Simulation summary

Crystal  Space group  Theory  Calculated Eg [eV]
Sn2CdI6  C2/m  r²SCAN+rVV10  1.79